Computed values

## antiperovskite Ca<sub>3</sub>NBi (space group Pm-3m)
HSEsol results
theoretical band gap: 1.0 eV

## RuOS (space group Pmn21), +1.6% biaxial strain in the (001) plane
GW (G₀W₀@PBE) results
theoretical smallest direct gap: 2.105 eV

## LaH2F (space group P6/mmm), +2% uniaxial strain along [11-20], other dimensions held
PBE results
energy relative to the unstrained cell: 2.155 meV/atom
uniaxial stress, positive in tension: 1.943 GPa

## ZnGeN2 (space group P-6m2)
vdW-DF results
remark: doubtful
density of states within about 0.2 eV of the Fermi level: 0.519 states/eV per atom

## In<sub>3</sub>P<sub>2</sub>As (space group P3m1), (0001) plane strained biaxially by -2%
LDA results
remark: doubtful: the gap is so narrow that the bands may be crossed or inverted
theoretical smallest direct gap: 0.096 eV

## MnFePdNi<sub>9</sub> (space group Amm2)
PBEsol results
magnetic moment: 1.0 μB/atom

## TaNbN<sub>2</sub> (space group Imm2)
PBE results
volume: 11 Å³/atom

## Ti2ZrC3 (space group I4/mmm)
PBEsol results
density of states within about 0.2 eV of the Fermi level: 0.142 states/eV per atom
Drude plasma energy (in the basal plane): 2.776 eV
resistivity times mean free path, ρλ (mean over directions): 32.43 10⁻¹⁶ Ω m²
resistivity times mean free path, ρλ (in the basal plane): 33.43 10⁻¹⁶ Ω m²
resistivity times mean free path, ρλ (along c): 30.59 10⁻¹⁶ Ω m²

## GaAlP2 (space group P3m1), at 8 GPa
rSCAN results
volume: 19 Å³/atom

## Cr<sub>6</sub>IrPd (space group P-6m2)
PBEsol results
volume: 12 Å³/atom

## 2H-SiC (space group P63mc), started as wurtzite
PBEsol results
energy relative to the R3m structure: 2.38 meV/atom

## zinc-blende aluminum phosphide (space group F-43m), ε_[110] = -1.6%, uniaxial
PBE results
theoretical smallest direct gap: 3.198 eV
expt.: unstrained AlP (F-43m): smallest direct gap 3.62 eV

## HfZrSn<sub>2</sub>Se<sub>8</sub>, nanosheet, +2.4% in-plane uniaxial strain perpendicular to the shortest lattice vector
PBEsol results
remark: doubtful: the k-mesh, or the interpolation on it, may be too coarse
lattice constant a: 7.348 Å
mean distance to the nearest neighbour: 2.677 Å
height between the outermost atoms: 3.179 Å
transverse strain in the plane: -1.705 %

## potassium bismuth fluoride KBiF₄ (space group Cmmm)
PBEsol results
bulk modulus: 30 GPa

## Sn2Ge3Si7 (space group Cm), +3% uniaxial strain along [001], other dimensions held
r2SCAN results
mean distance to the nearest neighbour: 2.443 Å
shortest distance from Si to its first shell of neighbours: 2.390 Å
longest distance from Si to its first shell of neighbours: 2.550 Å

## Al<sub>2</sub>AsSb (space group P-4m2)
PBE results
volume: 27 Å³/atom